Calculated properties

| Compound | Space group | System | Theory | Remark | Result |
|---|---|---|---|---|---|
| Y3Rh9Sn3Si2 | P-62m | - | r²SCAN+SOC | - | N(E) within ~0.4 eV of E_F 0.272 states/eV per atom |
| Nb₂Rh₉Zn | No. 123 | neutral Nb on the Zn site (Nb_Zn), 48-atom cell | r²SCAN+SOC | - | N(E) within ~0.4 eV of E_F 0.746 states/eV per atom |
| V₆Ge₂P | No. 157 | neutral interstitial O (Oᵢ), 27-atom cell | r2SCAN | - | N(E) within ~0.4 eV of E_F 0.718 states/eV per atom |
| Hf₄AuGeN₂ | No. 187 | Ga-on-Au substitution (Ga_Au), 1 in 4 | TASK | doubtful | N(E) within ~0.4 eV of E_F 0.328 states/eV per atom |
| In₃Au₃PdSn₂ | No. 156 | neutral In vacancy (V_In) (6-fold site), 36-atom cell | r2SCAN | - | N(E) within ~0.4 eV of E_F 0.358 states/eV per atom |
| ZrVO₄ | No. 13 | neutral O vacancy (Vac_O) (3-fold site), 24-atom cell | PBEsol | - | N(E) within ~0.4 eV of E_F 0.380 states/eV per atom; spin polarization near E_F 96.03 %; total magnetic moment per cell 6 μ_B; maximum spin magnetic moment on a single atom 1.326 μ_B |
| Rh₁₆PbGe₁₁Si₄ | No. 8 | - | HSE06 | - | N(E) within ~0.4 eV of E_F 0.328 states/eV per atom |
| Cr3Si-type Nb₃Rh | - | Li-on-Rh substitution (Li_Rh), 1 in 8 | rev-vdW-DF2 | - | N(E) within ~0.4 eV of E_F 0.938 states/eV per atom |